Simulation summary

## rock-salt HgSe [Fm-3m, #225], initial symmetry I4/mmm
RPA@r2SCAN results
formation energy: -0.08 eV per atom
expt.: HgSe (F-43m): formation enthalpy = -43.3 kJ/mol, or -0.224 eV/atom

## MgHg2S3 [Cm], Cm order
r2SCAN results
mean electron effective mass: 0.11 electron masses